DFT results

With HISS, we obtain for Na₂PdSe₂(100) (space group Cmc2₁) (7.4 Å thick film) an E_vac − E_VBM of 4.14 eV. Calculations on a sheet of Bi5SbS3Te6 (space group Cm) (1 layer) with r2SCAN+D3(BJ) (remark: doubtful) yield an E_vac − E_VBM of 5.33 eV. With r2SCAN, we obtain for VOF(001) (space group P4₁2₁2) (12.1 Å thick film) an E_vac − E_VBM of 3.90 eV. With HSE06, we obtain for the (11-20) surface of Cd3Zn2S2Se3 (space group R3m) (4.1 Å film) an E_vac − E_VBM of 6.49 eV. Calculations on MgCd₃STe₃(112̄0) (space group R3m) (11.2 Å thick film) with SCAN+rVV10 yield an E_vac − E_VBM of 5.70 eV. Calculations on K₃H₂F(100) (space group Immm) (9.7 Å thick film) with SCAN+rVV10 yield an E_vac − E_VBM of 3.72 eV. With mTASK, we obtain for the (010) surface of InGa2P2Sb (space group Imm2) (4.1 Å film) an E_vac − E_VBM of 4.19 eV. Calculations on K₂MgH₄(001) (space group I4/mmm) (6.7 Å thick film) with PBEsol yield an E_vac − E_VBM of 3.57 eV. With rVV10, we obtain for an atomically thin sheet of BaBi₂O₄ (space group R3̄m) (3L) an E_vac − E_VBM of 4.71 eV. Calculations on the (001) surface of CrAsTe (space group P213) (9.4 Å film) with HSE06 yield an E_vac − E_VBM of 5.30 eV. Calculations on CuMoO₄(110) (space group Cmcm) (14.4 Å thick film) with HSE06 yield an E_vac − E_VBM of 6.21 eV. Calculations on HgZn₂Te₃(010) (space group Imm2) (13.2 Å thick film) with vdW-DF3-opt2 yield an E_vac − E_VBM of 5.12 eV. With PBEsol, we obtain for Rb₂KRhCl₆(101̄0) (space group P3̄m1) (12.1 Å thick film) an E_vac − E_VBM of 5.12 eV. Calculations on Cd₂OS(010) (space group Cm) (3.9 Å thick film) with PBEsol yield an E_vac − E_VBM of 6.07 eV. With HSE06+D3, we obtain for an atomically thin sheet of HfS₂Br₂ (space group C2/m) (2L) an E_vac − E_VBM of 6.70 eV. Calculations on a Ti-on-I substitution (site 2 of 2) in a sheet of LiInI₄O₁₂ (1/8 substitution) with HISS (remark: doubtful) yield an E_vac − E_VBM of 8.34 eV.